Calculated properties

Within GGA-PBEsol, ordered Sn0.75Si0.25O2 in P3m1, trigonal is found to have a formation energy of -1.61 eV atom⁻¹. Within r²SCAN, P_S (site 1 of 3) in ordered Mg0.75Hg0.25S in Pmn2_1, orthorhombic (1 of 16 replaced) is found to have a cell parameter a of 8.179 Å, a lattice parameter b of 7.047 Å, a c of 6.555 Å, an average bond length at the dopant site (4 nearest neighbors) of 2.533 Å and a volume change per atom of 0.654 %. The (110) surface of Ti-Rh-Pt compound Ti5Rh4Pt in P4/mmm, tetragonal (8.2 Å thick film) was studied in HSEsol (remark: doubtful: it includes the strain energy of another functional's geometry), where its surface energy equals 2.28 J/m^2. P substituting for O (site 2 of 3) in clinopyroxene MgGeO3 in C2/c (1 in 24) was studied in MACE-MPA-0 (machine-learned potential), where its substitution energy E_sub equals 6.59 eV. The (100) surface of tantalum germanide Ta3Ge2 in P4/mbm, tetragonal (13.6 Å thick film) was studied in HSE03, where its E_vac − EF equals 4.37 eV. Within PBEsol+DMFT, Fe_Co in Ti-Co compound TiCo in Pm-3m, cubic (1 of 16 replaced) is found to have a max. long-lived d moment (PM state) of 0.498 μB and a maximum equal-time d-shell moment of 1.704 μB. Within GGA-PBEsol, the La-Au-Al-Ga compound La3Au3Al4Ga2 in Cm, monoclinic is found to have a mean density of states in a window of roughly ±0.4 eV centred on EF of 0.515 states/eV per atom and an energy of mixing ΔE_mix (reference states: LaAuGa2 and LaAuAl2, both in space group R-3m) of 0.961 meV/atom. The (11-20) surface of yttrium palladium arsenide Y2PdAs2 in P6_3mc, hexagonal (4.2 Å thick film) was studied in GGA-PBEsol, where its theoretical band gap equals 0.55 eV.